Computed values

| Compound | Symmetry | Theory | 400–700 nm absorption cross section per volume of a sphere in water in the small-particle limit [μm²/μm³] | 700–1350 nm absorption cross section per volume of a sphere in water in the small-particle limit [μm²/μm³] |
|---|---|---|---|---|
| hexagonal Mg-Pt-Au compound Mg6PtAu2 | P-62m | r2SCAN meta-GGA | 15 | 3.0 |